First-principles data

formula	space group	system	functional	result
LaRu2Ge2	I4/mmm	wavelength: 633, thickness: 10	r²SCAN+rVV10	CIELAB yellow-blue coordinate b* 4; chroma √(a*² + b*²) 6; solar absorptivity of a planar surface 51 %; visible light transmittance of a film 10 nm thick 28 %; width of the spectral range with hyperbolic behavior 0.00 eV; reflectance difference between polarizations at 633 nm 2 points
tetragonal Pt2Si	-	wavelength: 633, thickness: 10	GGA-PBEsol	CIELAB yellow-blue coordinate b* 4; chroma √(a*² + b*²) 4; solar absorptivity of a planar surface 34 %; visible light transmittance of a film 10 nm thick 27 %; width of the spectral range with hyperbolic behavior 0.00 eV; reflectance difference between polarizations at 633 nm 19 points
Mo2S3	P21/m	wavelength: 555, thickness: 200	GGA-PBEsol	CIELAB yellow-blue coordinate b* 3; chroma √(a*² + b*²) 4; solar absorptivity of a planar surface 54 %; visible light transmittance of a film 200 nm thick 0.00 %; width of the spectral range with hyperbolic behavior 0.21 eV; reflectance difference between polarizations at 555 nm 2 points
ZrMo3N4	Pm-3m	wavelength: 633, thickness: 10	GGA-PBEsol	CIELAB yellow-blue coordinate b* 13; chroma √(a*² + b*²) 16; solar absorptivity of a planar surface 20 %; visible light transmittance of a film 10 nm thick 39 %; width of the spectral range with hyperbolic behavior 0.00 eV; reflectance difference between polarizations at 633 nm 0 points
Y2Ge5	Pmmn	wavelength: 633, thickness: 10	r²SCAN	CIELAB yellow-blue coordinate b* 7; chroma √(a*² + b*²) 7; solar absorptivity of a planar surface 37 %; visible light transmittance of a film 10 nm thick 29 %; width of the spectral range with hyperbolic behavior 0.00 eV; reflectance difference between polarizations at 633 nm 23 points
Cu4MnTe4	C2/m	wavelength: 633, thickness: 10	r²SCAN	CIELAB yellow-blue coordinate b* -4; chroma √(a*² + b*²) 4; solar absorptivity of a planar surface 59 %; visible light transmittance of a film 10 nm thick 48 %; width of the spectral range with hyperbolic behavior 0.00 eV; reflectance difference between polarizations at 633 nm 5 points
Sm3NiSi2	Pnma	wavelength: 633, thickness: 10	GGA-PBEsol	CIELAB yellow-blue coordinate b* 4; chroma √(a*² + b*²) 4; solar absorptivity of a planar surface 47 %; visible light transmittance of a film 10 nm thick 30 %; width of the spectral range with hyperbolic behavior 0.00 eV; reflectance difference between polarizations at 633 nm 10 points
Mn6Zn2CN	P4/mmm	wavelength: 633, thickness: 10	r²SCAN	CIELAB yellow-blue coordinate b* 3; chroma √(a*² + b*²) 3; solar absorptivity of a planar surface 51 %; visible light transmittance of a film 10 nm thick 26 %; width of the spectral range with hyperbolic behavior 0.00 eV; reflectance difference between polarizations at 633 nm 0 points
SrZr4Te8	C2/m	wavelength: 555, thickness: 200	GGA-PBEsol	CIELAB yellow-blue coordinate b* -4; chroma √(a*² + b*²) 5; solar absorptivity of a planar surface 63 %; visible light transmittance of a film 200 nm thick 3 %; width of the spectral range with hyperbolic behavior 0.25 eV; reflectance difference between polarizations at 555 nm 9 points
FeB-type TiSi	-	wavelength: 633, thickness: 10	r²SCAN	CIELAB yellow-blue coordinate b* 4; chroma √(a*² + b*²) 4; solar absorptivity of a planar surface 45 %; visible light transmittance of a film 10 nm thick 27 %; width of the spectral range with hyperbolic behavior 0.00 eV; reflectance difference between polarizations at 633 nm 1 points
La5GaTe4	I4/m	wavelength: 633, thickness: 10	GGA-PBEsol	CIELAB yellow-blue coordinate b* -1; chroma √(a*² + b*²) 13; solar absorptivity of a planar surface 59 %; visible light transmittance of a film 10 nm thick 58 %; width of the spectral range with hyperbolic behavior 0.00 eV; reflectance difference between polarizations at 633 nm 3 points
BaSr8Ca4	I4/m	wavelength: 633, thickness: 10	GGA-PBEsol	CIELAB yellow-blue coordinate b* 8; chroma √(a*² + b*²) 8; solar absorptivity of a planar surface 32 %; visible light transmittance of a film 10 nm thick 57 %; width of the spectral range with hyperbolic behavior 0.00 eV; reflectance difference between polarizations at 633 nm 2 points
Hf3C2N	Immm	wavelength: 555, thickness: 200	GGA-PBEsol	CIELAB yellow-blue coordinate b* -5; chroma √(a*² + b*²) 5; solar absorptivity of a planar surface 51 %; visible light transmittance of a film 200 nm thick 0.00 %; width of the spectral range with hyperbolic behavior 0.00 eV; reflectance difference between polarizations at 555 nm 3 points
TbTe	Fm-3m	wavelength: 532, thickness: 10	GGA-PBEsol	CIELAB yellow-blue coordinate b* 2; chroma √(a*² + b*²) 18; solar absorptivity of a planar surface 45 %; visible light transmittance of a film 10 nm thick 70 %; width of the spectral range with hyperbolic behavior 0.00 eV; reflectance difference between polarizations at 532 nm 0 points
Nb2Cr2C3	Cmcm	wavelength: 633, thickness: 10	r²SCAN	CIELAB yellow-blue coordinate b* 3; chroma √(a*² + b*²) 3; solar absorptivity of a planar surface 43 %; visible light transmittance of a film 10 nm thick 21 %; width of the spectral range with hyperbolic behavior 0.00 eV; reflectance difference between polarizations at 633 nm 4 points
Li2PdIn	F-43m	wavelength: 532, thickness: 10	GGA-PBEsol	CIELAB yellow-blue coordinate b* 24; chroma √(a*² + b*²) 24; solar absorptivity of a planar surface 20 %; visible light transmittance of a film 10 nm thick 61 %; width of the spectral range with hyperbolic behavior 0.00 eV; reflectance difference between polarizations at 532 nm 0 points
Nd6Zn5	I4/mmm	wavelength: 633, thickness: 10	GGA-PBEsol	CIELAB yellow-blue coordinate b* 0.0; chroma √(a*² + b*²) 0.0; solar absorptivity of a planar surface 38 %; visible light transmittance of a film 10 nm thick 21 %; width of the spectral range with hyperbolic behavior 0.00 eV; reflectance difference between polarizations at 633 nm 0 points
Sr3Ir	Cmcm	wavelength: 800, thickness: 10	r²SCAN	CIELAB yellow-blue coordinate b* 5; chroma √(a*² + b*²) 5; solar absorptivity of a planar surface 49 %; visible light transmittance of a film 10 nm thick 39 %; width of the spectral range with hyperbolic behavior 0.00 eV; reflectance difference between polarizations at 800 nm 15 points
CaScBi	P4/nmm	wavelength: 633, thickness: 10	r²SCAN	CIELAB yellow-blue coordinate b* -6; chroma √(a*² + b*²) 8; solar absorptivity of a planar surface 63 %; visible light transmittance of a film 10 nm thick 45 %; width of the spectral range with hyperbolic behavior 0.03 eV; reflectance difference between polarizations at 633 nm 10 points
B2 ZrZn	-	wavelength: 633, thickness: 10	r²SCAN	CIELAB yellow-blue coordinate b* 5; chroma √(a*² + b*²) 6; solar absorptivity of a planar surface 45 %; visible light transmittance of a film 10 nm thick 17 %; width of the spectral range with hyperbolic behavior 0.00 eV; reflectance difference between polarizations at 633 nm 0 points
Sr3Pd2Au3	Cmcm	wavelength: 633, thickness: 10	GGA-PBEsol	CIELAB yellow-blue coordinate b* 3; chroma √(a*² + b*²) 3; solar absorptivity of a planar surface 47 %; visible light transmittance of a film 10 nm thick 37 %; width of the spectral range with hyperbolic behavior 0.00 eV; reflectance difference between polarizations at 633 nm 2 points
V4W3Al	Pmmm	wavelength: 633, thickness: 10	GGA-PBEsol	CIELAB yellow-blue coordinate b* 4; chroma √(a*² + b*²) 4; solar absorptivity of a planar surface 35 %; visible light transmittance of a film 10 nm thick 17 %; width of the spectral range with hyperbolic behavior 0.00 eV; reflectance difference between polarizations at 633 nm 3 points
Sc3GeS2	Immm	wavelength: 633, thickness: 10	GGA-PBEsol	CIELAB yellow-blue coordinate b* 3; chroma √(a*² + b*²) 3; solar absorptivity of a planar surface 54 %; visible light transmittance of a film 10 nm thick 32 %; width of the spectral range with hyperbolic behavior 0.00 eV; reflectance difference between polarizations at 633 nm 4 points
PrNdSb4	C2/m	wavelength: 633, thickness: 10	r²SCAN	CIELAB yellow-blue coordinate b* 1; chroma √(a*² + b*²) 4; solar absorptivity of a planar surface 45 %; visible light transmittance of a film 10 nm thick 36 %; width of the spectral range with hyperbolic behavior 0.51 eV; reflectance difference between polarizations at 633 nm 12 points